Simulation summary

DFT-PBEsol predicts that SrHfB₂C₂ in P3̄m1, no. 164 has a D(E) averaged from about 0.4 eV below to about 0.4 eV above E_F of 0.182 states/eV per atom.

r²SCAN+D4 predicts that In substituting for Cd (site 1 of 3) in Cd3ZnTe4 in Pm (1 in 12) (remark: doubtful) has a substitution energy of 1.1 eV.